First-principles data

- clean (111) surface of silicon in its 2×2 adatom reconstruction, reaction SiH4(g) → SiH3* + H* (dissociative adsorption; SiH3 goes to the Si rest atom and H to the Si adatom) at an adatom and the nearest rest atom (bare Si and bare Si), 1.54 nm² cell: RPBE//r2SCAN+rVV10 (remark: not checked against measurements) E_ads before reaction (negative = bound) 0.13 eV, reaction energy with the separated reactants as the zero of energy, to the product -1.34 eV